DFT results

Within PBEsol, K2PdTe2 (Cmc21) is found to have a strong-absorption edge at α = 10 × 10⁴ cm⁻¹ of 1.458 eV, an optical constant n at 589 nm of 1.900, an optical constant n at 193 nm of 1.389 and a 193 nm extinction coefficient of 1.304. Cd4ZnS4Se (R3m) was studied in r2SCAN, where its CBM effective mass equals 0.15 m0. IrC4N2H4Br2 (Cmmm) was studied in rVV10, where its atomic volume equals 13 A^3/atom. LaPtAlO6 (P312) was studied in MACE-MPA-0 (machine-learned potential), where its K0 equals 130 GPa.